DFT results

Y₃Mg₃PdGe₂ (P6̄2m, hexagonal) by r2SCAN -> a-axis plasma energy 1.6 eV, plasma frequency ωp along c 3.4 eV